Computed values

[PBEsol] Ni4Cu (#139): longitudinal wave speed c_L in a polycrystal = 6.053 km s⁻¹, transverse elastic wave velocity in the polycrystal = 3.188 km s⁻¹, elastic Debye temperature θ_D = 484.0 K
[r2SCAN] Cs4KCuO2S (#123): volume = 34 Å³/atom
[HSE06] (100)-oriented La4InTe3 surface (#139), 6.4 Å slab: density of states within about 0.2 eV of the Fermi energy = 0.409 states/eV per atom
[HSE06] SnGeSi6 (#25): calculated largest energy gap near the Fermi level = 0.796 eV, calculated occupied-unoccupied gap = 0.796 eV
[optB88-vdW] double perovskite NaLaFeWO6, Ca substituting for La, 1/4 substitution (remark: doubtful: it includes the strain energy of another functional's geometry): energy of substitution = 1.0 eV
[BEEF-vdW] stannite-type Cu2HgGeS4, Pb substituting for Hg, 1/4 substitution: calculated occupied-unoccupied gap = 0.000 eV
[r²SCAN+SOC] La2PdCuGe2 (#187), neutral Ge-site vacancy (next to 3 Pd), periodic cell with 24 atoms (remark: doubtful: the cell's symmetry or starting geometry may have kept it from a lower structure): density of states within about 0.4 eV of the Fermi energy = 0.458 states/eV per atom
[r²SCAN+SOC] Ca4La (#166) (remark: doubtful: it includes the strain energy of another functional's geometry): E_f = 0.0 eV atom⁻¹
[mTASK] Sc2SiS, (11-20) film, about 7 Å thick ({110} on the underlying cubic axes), with Ga for the outermost Sc: density of states within about 0.2 eV of the Fermi energy = 0.249 states/eV per atom
[PBEsol] Mg2Cd3S3Se2 (R3m), (11-20) surface, 4.1 Å film: surface energy per unit area = 0.4 J m-2
[r2SCAN] Mg2Sc2Ir4B (I4/mmm), (101) surface, 9.4 Å film: vacuum work function = 4.1 eV
[PBEsol+D3] K4AgCl5 (#79): CBM effective mass = 0.50 mₑ
[rVV10] CrTe2I (C2/m), sheet, 2 layers: calculated energy gap = 0.6 eV
[LDA] KSb4F13 (#82), neutral F-site vacancy (site 4 of 4), periodic cell with 36 atoms: total spin moment m_s of the cell = 1 Bohr magnetons, maximum site-projected spin moment = 0.932 Bohr magnetons
[HSEsol] (11-20)-oriented MgBe2P2 surface (#164), 12.7 Å slab: calculated energy gap = 1.4 eV
[r2SCAN] TaIrSi (#62), Ag substituting for Ir, x_Ag = 12.5%: density of states within about 0.4 eV of the Fermi energy = 0.337 states/eV per atom